We ran vdW-DF3-opt2 on alpha-W<sub>2</sub>YbKO<sub>8</sub> and found that its spin moment of Yb is 0.83 μB.